HSE06-D3(BJ)//r2SCAN+rVV10 predicts that the etch step (*Si)(*SiH)2SiBr + Br2(g) → (*Si)(*SiH)SiBr2 + *SiHBr (Br2 breaking the Si-Si chain bond) on (110)-oriented silicon in which every top surface atom carries one H atom (computational cell spanning 1.25 nm² in the surface plane) (remark: its k-points omit Γ, so the gap may be too wide) has a computed gap of the thin slab with its surface states (before the step) of 2.51 eV, a highest occupied level of the slab (before the step, relative to vacuum) of -5.71 eV and a lowest unoccupied level of the slab (before the step, relative to vacuum) of -3.20 eV.